Simulation summary

1. In4N3As [Pmm2]: DFT (PBEsol) longest distance from In to its first shell of neighbours 2.215 Å
2. In2Ga2As3Sb [Cm], -4.5% biaxial strain in the (001) plane: DFT (PBEsol) longest distance from In to its first shell of neighbours 2.741 Å, strain normal to the (001) plane 4.279 %